Computed values

hydrogen-terminated Si(001)-2×1 surface, in-plane strain −1.5% (positive = tensile), reaction Ge2H6(g) + H* → GeH3* + GeH4(g) (exchange with a surface group; the molecule's Ge atom gives one of its own H atoms to the leaving group, and takes the surface's) at a surface Si atom, 2.29 nm² cell by transition-state theory on ωB97M-V//r2SCAN+rVV10 with a CCSD(T) cluster correction (remark: not checked against measurements) → log10 of the rate coefficient in s⁻¹ for crossing the barrier out of the adsorbed state at 800 °C 4.6, log10 of the rate coefficient in s⁻¹ for crossing the barrier out of the adsorbed state at 1000 °C 6.0